DFT results

* isolated slab with 6 metal-atom layers built from bulk ferroelectric Pca21 ZrO2 in the (100) orientation, c as the polar axis, adsorbate-free 1×2 supercell of area 51 Å² containing 1 Ca_Zr and 1 V_O, dopants in the first cation layer from the surface: LDA on r2SCAN+rVV10 geometries (remark: the same calculation in r2SCAN+rVV10 missed its lab check; the doped film is only metastable; the doped film is only metastable with the dopants in the middle; includes a rearrangement of a face with the dopants in the middle) Ca segregation energy from the middle of the slab, negative values favourable -1.363 eV per Ca